formula & case & theory & remark & result \\
\hline
transition state for inward diffusion of Si at NiAl(110) with mixed Al/Ni termination & 1.4 Si atoms/nm², between its most stable site on the surface and that 2.15 to 4.3 Å deep & rev-vdW-DF2 & - & height of Si above the clean surface's top atoms -4.11 Å; distance from Si to the nearest Ni 2.08 Å; distance from Si to the nearest Al 2.25 Å; Bader charge of Si -0.49 e \\
interstitial Si in the subsurface of Al/Sc-terminated Al₃Sc(111) & 1.1 silicon atoms per nm², in the most stable of the sites lying 2.15 to 4.3 Å under the surface & rev-vdW-DF2 & a host atom moved far off its site; metastable, as a structure with a displaced host atom lies over 1 eV lower & height of Si above the clean surface's top atoms -4.24 Å; distance from Si to the nearest Al 2.34 Å; distance from Si to the nearest Sc 2.80 Å; Bader charge of Si -2.46 e \\